* one Br atom on freestanding graphene bearing a divacancy whose 4 pore-rim carbon atoms have been exchanged for O: r2SCAN+rVV10 (remark: barely checked against measurements) E(host) + E(free atom) − E(host + atom) at the lowest-energy site 1.37 eV, formation energy at the deepest site with ½ Br$_2$ as reference -0.22 eV, energy relative to an adatom on the pristine sheet, at its deepest site -0.63 eV
* bare (0001)-oriented β-Si$_3$N$_4$ surface, N atom (in C8H19N2Si; bonded to C and Si, and to Si of the surface; N-C 1.49 Å, N-Si 1.75 Å, N-surface Si 1.71 Å) of reacted SiH2(NHtBu)2 (split into C8H19N2Si (on N and Si), H (on Si) and 2 × H (on N)), θ = 0.67 nm⁻²: HSE06 ΔSCF on r2SCAN+rVV10 geometries (remark: its lab check passed, but had no case like this; the surface is metastable, as it has a lower form; other products may be lower) N 1s binding energy (referenced to the vacuum level of the adsorbate-free surface, calibrated to one measured line) 403.05 eV, N 1s binding energy shift relative to the substrate peak 0.39 eV
* Ta (tantalum metal) (Im-3m), vacancy–Ag complex ($\mathrm{V_{Ta}}$–$\mathrm{Ag_{Ta}}$), lowest-energy structure on the migration pathway: RPBE (remark: the same calculation in PBEsol missed its lab check) lowest principal value of the force dipole tensor (positive when it dilates the crystal) -10.6 eV, intermediate principal elastic dipole component (sign convention: positive = expansive) -10.6 eV, maximum eigenvalue of the elastic dipole tensor P$_{ij}$ (positive = expansive) -9.6 eV
* tetragonal strontium titanium oxide, Pt on the Ti site ($\mathrm{Pt_{Ti}}$), total magnetic moment 0 μB for q = 0 and 1 μB for q = -1: DD-r2SCAN + one-dimensional multiphonon theory with HSE06 coupling (remark: depends on the cell's size; may include a distortion of the host itself; other routes probably dominate; such values missed their lab check badly, and real capture can be far faster) direct multiphonon hole capture cross-section at 300 K, charge state -1 3e-23 cm²
* Si$_{0.5}$Ge$_{0.5}$(100) slab with one Si-bound OH and one Ge-bound H per dimer, alternating between the two sides of the row, C atom (in C5H13AlO; bonded to 3 H and Al; one of 2 alike) of reacted AlMe2(OiPr) (turned into C5H14AlO2 (with OH from the slab, on Si)), θ = 0.82 nm⁻²: r2SCAN on r2SCAN+rVV10 geometries (remark: one random arrangement of the alloy; other products may be lower) atoms-in-molecules (AIM) charge on C in the ground state -0.70 e, q$_{Bader}$(C) with the core hole (hole charge included) -1.34 e, extra electrons in the adsorbate's Bader volumes with the core hole relative to the ground state (overestimate of charge transfer) 0.12, difference between the highest and lowest initial-state C 1s shifts of like atoms 0.32 eV
* w-aluminum nitride, Mg–Ca complex ($\mathrm{Mg_{Al}}$–$\mathrm{Ca_{Al}}$), charge +1, spin 3/2, about Cs symmetry, nucleus: N with 3 Al at 1.90 to 1.95 Å and 1 Ca at 2.23 Å, 3.76 Å from the atom with the most spin, mean of 2 alike: DD-PBE0 on HSE06 geometries (remark: a state with opposed spins is lower; the ground state is unsure) a$_{iso}$(¹⁴N) 7.33 MHz, dipolar hyperfine coupling T of ¹⁴N (A∥ = A$_{iso}$ + 2T) 11.8 MHz, ¹⁴N nuclear quadrupole coupling constant 5.24 MHz, local spin population from Voronoi analysis 0.746 electrons
* CH$_2$CH(CH)O + O → CHCH(CH)O + OH reaction with all species adsorbed on Rh(100): r2SCAN+rVV10//rev-vdW-DF2 (remark: not checked against measurements) reaction energy for separately adsorbed reactants and products 0.05 eV
* m-zirconium oxide, Si–Cl complex ($\mathrm{Si_{Zr}}$–$\mathrm{Cl_{O}}$), q = -1, 3-fold coordinated O site, host O–Zr bond lengths 2.05–2.16 Å: r2SCAN (remark: such values missed their lab check) defect-induced change in the 1s binding energy of one oxygen atom 3.2 Å from the center of the defect (initial-state model, relative to the perfect crystal) -0.68 eV, defect-induced change in the 1s binding energy of one oxygen atom 3.5 Å from the center of the defect (initial-state model, relative to the perfect crystal) -0.27 eV, defect-induced change in the 1s binding energy of one oxygen atom 3.7 Å from the center of the defect (initial-state model, relative to the perfect crystal) -0.34 eV, defect-induced change in the 1s binding energy of one oxygen atom 4.1 Å from the center of the defect (initial-state model, relative to the perfect crystal) -0.40 eV, defect-induced change in the 1s binding energy of one oxygen atom 4.2 Å from the center of the defect (initial-state model, relative to the perfect crystal) -0.14 eV
* hexagonal boron nitride, B–Al complex ($\mathrm{B_{N}}$–$\mathrm{Al_{B}}$), at the measured lattice, charge -1, spin 1/2, about Cs symmetry, nucleus: N with 3 B at 1.43 to 1.47 Å, 2.51 Å from the atom with the most spin, mean of 2 alike: r2SCAN on HSE06 geometries (remark: in a test radical the isotropic part was over 25% off the all-electron value) a$_{iso}$(¹⁴N) 11.8 MHz, dipolar hyperfine coupling T of ¹⁴N (A∥ = A$_{iso}$ + 2T) 2.04 MHz
* atomistic model 2 of the all-amorphous SiO$_2$-on-InGaZnO$_4$ stack, Ga vacancy with added H (charge -2; 1.1 Å into the amorphous InGaZnO4 from the interface; nearest its centre are O at 0.6 Å, H at 1.3 Å and In at 1.8 Å) in a stack: PBEsol on HSE06 geometries (remark: atoms' shifts narrowly missed their lab check; one small model of the interface; includes a wider rearrangement of the stack; atoms move off their sites) defect-induced initial-state Zn 2p CLS of a single atom at 3.6 Å from the centre of the defect -0.09 eV, defect-induced initial-state Si 2p CLS of a single atom at 3.6 Å from the centre of the defect -1.03 eV, defect-induced initial-state Ga 2p CLS of a single atom at 3.7 Å from the centre of the defect -0.56 eV, defect-induced initial-state O 1s CLS of a single atom at 3.9 Å from the centre of the defect 0.08 eV, defect-induced initial-state O 1s CLS of a single atom at 4.1 Å from the centre of the defect -0.60 eV
* zinc-blende GaAs (F-43m), Cu on Ga's site next to interstitial Li, charge -1, atom: As with 1 Cu at 2.42 Å, 3 Ga at 2.43 to 2.46 Å and 1 Li at 2.69 Å, 2.4 Å from the defect: r2SCAN ΔSCF (remark: such values missed their lab check; one k-point can split like atoms by about 0.3 eV) As 3d core-level shift (CLS) referenced to the ideal bulk crystal -0.55 eV, initial-state As 3d binding-energy shift with respect to the pristine crystal -0.55 eV, final-state relaxation contribution to the As 3d BE shift from the perfect-lattice value 0.00 eV
* isolated Ga adatom on Al(111): RPBE (remark: the same calculation in r2SCAN+rVV10 missed its lab check on barriers) lowest hopping diffusion barrier 0.044 eV